Q: What does r2SCAN meta-GGA give for the Ba4MnGa2S6F4(201) surface (Cmce) (terminated by S over Ba, from the bulk band edges)?
A: The conduction band minimum below the vacuum level is 1.81 eV.

Q: What does r2SCAN meta-GGA give for the (001) surface of triclinic CuWO4 (P-1) (ending in O over CuO, from the bulk band edges)?
A: The conduction band minimum below the vacuum level is 5.64 eV.

Task: estimate the r2SCAN meta-GGA result for the CaBi2O6(0001) surface (P-31m) (terminated by half a layer of Ca over 3 O, from the bulk band edges).
Answer: conduction band minimum below the vacuum level 4.78 eV

Q: What does HSE06 hybrid DFT give for the SnVO4(010) surface (Cmmm) (terminated by O over SnVO2, from the bulk band edges)?
A: The conduction band minimum below the vacuum level is 4.74 eV.

Task: estimate the HSE06 hybrid DFT result for the SrGaSbO(11-20) surface (P6_3mc) (terminated by SrGaSbO over SrGaSbO, from the bulk band edges).
Answer: conduction band minimum below the vacuum level 2.36 eV

Q: What does r2SCAN+rVV10 give for the BaAu2S2(001) surface (I4_1/amd) (terminated by half a layer of BaS2 over 2 Au, from the bulk band edges)?
A: The conduction band minimum below the vacuum level is 2.99 eV.

Task: estimate the r2SCAN meta-GGA result for the Nd3CuSnS7(0001) surface (P6_3) (terminated by half a layer of S over S, from the bulk band edges) (remark: 4f levels left out).
Answer: conduction band minimum below the vacuum level 3.54 eV

Task: estimate the r2SCAN meta-GGA result for the Ti2Ru3As2(10-11) surface (R3m) (terminated by half a layer of As over Ti, from the bulk band edges).
Answer: conduction band minimum below the vacuum level 3.09 eV

Task: estimate the HSE06 hybrid DFT result for the Na4OI2(100) surface (I4/mmm) (terminated by Na4OI2 over Na4OI2, from the bulk band edges).
Answer: conduction band minimum below the vacuum level 1.63 eV

Experiment gives Sn2S3 (Pnma) an electron affinity of 3.56 eV (single crystal, 300 K, XPS and IPES).
Q: What does HSE06 hybrid DFT give for the Sn2S3(100) surface (P2_1/m) (terminated by Sn over S, from the bulk band edges)?
A: The conduction band minimum below the vacuum level is 4.04 eV.

Q: What does HSE06 hybrid DFT give for the (110) surface of Mg3HgTe4 (P-43m) (ending in MgHgTe2 over Mg2Te2, from the bulk band edges)?
A: The conduction band minimum below the vacuum level is 4.22 eV.

Task: estimate the r2SCAN meta-GGA result for the BaSn(AsO4)2(100) surface (C2/m) (terminated by O over O, from the bulk band edges).
Answer: conduction band minimum below the vacuum level 5.37 eV

Q: What does HSE06 hybrid DFT give for the BaCN2(10-10) surface (R-3c) (terminated by N over Ba, from the bulk band edges)?
A: The conduction band minimum below the vacuum level is 1.46 eV.

Task: estimate the r2SCAN meta-GGA result for the h-YInO3(11-20) surface (terminated by O over 2 O, 3 In, 2 O, O and Y6O6, from the bulk band edges).
Answer: conduction band minimum below the vacuum level 3.41 eV

Q: What does HSE06 hybrid DFT give for the (100) surface of VTe4 (P4/mcc) (ending in Te over Te and V, from the bulk band edges)?
A: The conduction band minimum below the vacuum level is 4.46 eV.

Q: What does r2SCAN+U give for the Sr2TaMoO6(110) surface (I4/m) (terminated by O over TaMoO2, from the bulk band edges)?
A: The conduction band minimum below the vacuum level is 2.00 eV.

Q: What does r2SCAN meta-GGA give for the Mg4VN4(010) surface (P-1) (terminated by Mg over Mg and 2 N, from the bulk band edges)?
A: The conduction band minimum below the vacuum level is 3.71 eV.

Q: What does HSE06 hybrid DFT give for the (101) surface of SrMnAsF (P4/nmm) (ending in Sr over MnF, from the bulk band edges)?
A: The conduction band minimum below the vacuum level is 1.00 eV.

Task: estimate the r2SCAN meta-GGA result for the V3S5(01-1) surface (P1) (terminated by half a layer of V over 5 S, from the bulk band edges).
Answer: conduction band minimum below the vacuum level 4.87 eV

Q: What does HSE06 hybrid DFT give for the YCuZnAs2(10-12) surface (P3m1) (terminated by As over Zn, from the bulk band edges)?
A: The conduction band minimum below the vacuum level is 3.84 eV.

Q: What does r2SCAN+rVV10 give for the (10-2) surface of NbS2F2 (P-1) (ending in half a plane of S over half a plane of S and F, from the bulk band edges)?
A: The conduction band minimum below the vacuum level is 3.97 eV.

Task: estimate the r2SCAN+rVV10 result for the (100) surface of Sr3P4 (Fdd2) (ending in P over P and 3 Sr, from the bulk band edges).
Answer: conduction band minimum below the vacuum level 2.61 eV

Q: What does HSE06 hybrid DFT give for the Nb2O3(21-34) surface (R-3) (terminated by Nb2O3 over Nb2O3, from the bulk band edges)?
A: The conduction band minimum below the vacuum level is 2.73 eV.

Q: What does r2SCAN meta-GGA give for the (10-12) surface of BaCaCr2O8 (P-3m1) (ending in O over CrO3, from the bulk band edges)?
A: The conduction band minimum below the vacuum level is 4.57 eV.

Task: estimate the HSE06 hybrid DFT result for the (103) surface of Ag3Ga2AlSe6 (I-4) (ending in 3 Ag over 3 Se, 3 Ag, 3 Se and GaAl2, from the bulk band edges).
Answer: conduction band minimum below the vacuum level 4.26 eV

Q: What does r2SCAN meta-GGA give for the (001) surface of CaN (C2/m) (ending in Ca over N, from the bulk band edges)?
A: The conduction band minimum below the vacuum level is 1.17 eV.

Q: What does HSE06 hybrid DFT give for the (11-20) surface of Hg2ZnS3 (P3m1) (ending in Hg2ZnS3 over Hg2ZnS3, from the bulk band edges)?
A: The conduction band minimum below the vacuum level is 5.11 eV.

Q: What does r2SCAN+rVV10 give for the BiSbTe3(10-2) surface (P2_1/m) (terminated by Te over BiTe, Sb and Te, from the bulk band edges)?
A: The conduction band minimum below the vacuum level is 4.53 eV.

Q: What does HSE06 hybrid DFT give for the HgCdTe2(11-20) surface (R3m) (terminated by HgCdTe2 over HgCdTe2, from the bulk band edges)?
A: The conduction band minimum below the vacuum level is 4.84 eV.

Q: What does HSE06 hybrid DFT give for the PbZrF6(001) surface (Cmme) (terminated by Pb over 4 F, from the bulk band edges)?
A: The conduction band minimum below the vacuum level is 0.33 eV.

Task: estimate the HSE06 hybrid DFT result for the Y6WO12(0001) surface (R-3) (terminated by 3 O over 3 O and 3 Y, from the bulk band edges).
Answer: conduction band minimum below the vacuum level 2.52 eV

Task: estimate the r2SCAN+rVV10 result for the Ga2Se3(101) surface (I4_1md) (terminated by half a layer of Ga over 3 Se, from the bulk band edges).
Answer: conduction band minimum below the vacuum level 3.20 eV